rev-vdW-DF2 gives the cyclo-C(CH)CHCHCHCH adsorption structure on Ir(100) (remark: this method missed its lab check) a formation energy (reference species: CH₄(g), H₂(g)) of 4.24 eV.
optB88-vdW//rev-vdW-DF2 predicts that CCHC on the (111) surface of rhodium precovered with 6.0 nitrogen atoms per nm² (surface cell area 1.01 nm²) (remark: the same calculation in rev-vdW-DF2 missed its lab check on clean surfaces; the layer has a lower arrangement that the search missed) has a formation energy (reference species: CH₄(g), H₂(g)) of 4.89 eV and an adsorption energy difference from the bare surface (positive if weaker) of 0.89 eV.
rev-vdW-DF2 gives CH₃CHOH on the DMBD-covered Ru(0001) surface (1.3 DMBD nm⁻²) (1.59 nm² cell, dmbd: 2,3-dimethylbutadiene) (remark: this method missed its lab check on clean surfaces) a formation energy referenced to gas-phase CH₄, H₂O and H₂ of 1.38 eV.
RPBE//rev-vdW-DF2 predicts that SiH₃ adsorbed on the mixed cobalt/silicon-terminated (100) face of CoSi already covered with 6.8 CH₃ species per square nanometer (surface cell area 1.17 nm²) (remark: the same calculation in rev-vdW-DF2 missed its lab check on clean surfaces) has a formation energy (reference species: SiH₄(g), H₂(g)) of 0.19 eV and an adsorption energy difference from the bare surface (positive if weaker) of 0.84 eV.
DFT-HSE06 predicts that a vacant O site near the interface of orthorhombic-phase Hf₀.₅Zr₀.₅O₂(100) on amorphous Al₂O₃ (2.1 Å into the orthorhombic Hf0.5Zr0.5O2 from interface 2, at a site bonded to 1 Hf + 2 Zr, Fermi level at the VBM of orthorhombic Hf0.5Zr0.5O2, against O2 molecules) (remark: one site in one model; not checked against measurements) has an E_form(q = +2) of -1.36 eV, an E_form(q = +1) of 2.21 eV, an E_form(q = 0) of 6.14 eV, an E_form(q = -1) of 11.28 eV and an E_form(q = -2) of 16.32 eV.
rev-vdW-DF2 gives CH₃CH(CH₃)NH(ads) on the mixed Ni–Si termination of NiSi(010) (unit cell edges b < a < c) (remark: this method missed its lab check) a formation energy referenced to gas-phase CH₄, NH₃ and H₂ of 0.68 eV.
DFT-HSE06 gives interstitial O near the Si(111)/SiO₂ interface (2.8 Å into the Si from interface 1, bonded to 2 Si at charge 0, Fermi level at the VBM of Si, against O2 molecules) (remark: one site in one model; not checked against measurements) an E_form(q = 0) of -2.83 eV.
r2SCAN+rVV10//rev-vdW-DF2 predicts that HCOO adsorbed on the Mo(321) surface with 2.4 preadsorbed Cp ligands per nm² (surface cell area 1.67 nm²) (remark: the same calculation in rev-vdW-DF2 missed its lab check on clean surfaces; the layer has a lower arrangement that the search missed) has a formation energy referenced to gas-phase H₂O, CH₄ and H₂ of -0.32 eV.